First-principles data

transition state of the gas-phase oxidative addition Ir(hfac)(CO) + CH3CH2I → Ir(C2H5)(hfac)I(CO), singlet path; hfac: hexafluoroacetylacetonate by ωB97X-D3(BJ) -> r_C–I (breaking bond) 2.42 Å, MBO(C–I) for the breaking bond 0.70, d(Ir–C) of the forming bond 2.59 Å, forming-bond Ir-C Mayer BO 0.32, d(Ir–I) of the forming bond 2.57 Å, forming-bond Ir-I Mayer BO 0.73